DFT results

Compound & Space group & Case & Theory & Remark & Surface energy [J/m2] \\
\hline
antiperovskite Ba3SnO & Pm-3m & (110) surface, ending in half a plane of Ba over BaSnO & r2SCAN+rVV10 & - & 0.65 \\
NiRh₃Ga₂ & P3̄m1, No. 164 & (101̄0)-oriented surface, half a plane of NiRh termination above RhGa & r2SCAN meta-GGA & - & 2.10 \\
LaNiSn₂ & Cmcm, No. 63 & (001)-oriented surface, LaNiSn₂ termination above LaNiSn₂ & r2SCAN meta-GGA & - & 0.92 \\
CaAgF₃ & Pnma, No. 62 & (100)-oriented surface, 2 F termination above AgF & r2SCAN meta-GGA & - & 0.56 \\
BaV3O8 & P-1 & (102) surface, ending in half a plane of O over O & r2SCAN+U & - & 0.36 \\
full-Heusler Co₂TiSi & - & (100)-oriented surface, half a plane of Co termination above TiSi & r2SCAN meta-GGA & - & 2.95 \\
rutile cobalt difluoride & - & (101)-oriented surface, F termination above Co & r2SCAN+U & - & 0.73 \\
TiSn₂O₆ & P4₂/mnm, No. 136 & (110)-oriented surface, 3 O termination above Ti₂Sn₄O₆ & r2SCAN meta-GGA & - & 1.12 \\
Y₂AlCrO₆ & P2₁/c, No. 14 & (101̄)-oriented surface, 2 O termination above O & r2SCAN+U & - & 1.81 \\
NiZn₄ & I4/m, No. 87 & (101)-oriented surface, Zn termination above Zn and Ni & r2SCAN meta-GGA & - & 1.37 \\
Sr₃LaRhO₆ & R3̄c, No. 167 & (011̄2)-oriented surface, half a plane of SrLa termination above O & r2SCAN meta-GGA & The ionisation energy lies outside the usual range, so it may be wrong & 1.43 \\
B2 HoAu & - & (111)-oriented surface, half a plane of Au termination above Ho & r2SCAN meta-GGA & - & 1.20 \\
C15 ScAl₂ & - & (100)-oriented surface, half a plane of Sc termination above 2 Al & r2SCAN meta-GGA & - & 1.54 \\
PuIn3 & Pm-3m & (110) surface, ending in half a plane of In over PuIn & r2SCAN meta-GGA & - & 1.03 \\
SrAgAsO₄ & Cmcm, No. 63 & (112)-oriented surface, O termination above O & r2SCAN meta-GGA & - & 0.54 \\
SrNi₂Si & Pmmn, No. 59 & (010)-oriented surface, Ni termination above SrSi & r2SCAN meta-GGA & - & 1.47 \\